Formula; Case; Theory; Remark; ¹⁷O QCC (C_Q) [MHz]; η (EFG)
amorphous InGaZnO4; O atom (bonded to 2 Ga and 2 Zn at 1.93 to 2.13 Å), defect-free, quenched sample 4; r²SCAN; "such values missed their lab check; a learned potential made the glass"; 2.80; 0.44